Simulation summary

Crystal  Symmetry  Theory  Result
tetragonal NaK2SbO4  I-4  GGA-PBEsol  minimum optical phonon frequency ω_min at the Γ point (imaginary modes negative) 36.21 cm^-1; average ε∞ 2.792; n∞ (orientational average) 1.671; optical anisotropy Δn (ne − no) -0.007
Zr3Te5Se  R3  HSE06+D3(BJ)  minimum optical phonon frequency ω_min at the Γ point (imaginary modes negative) 78.27 cm^-1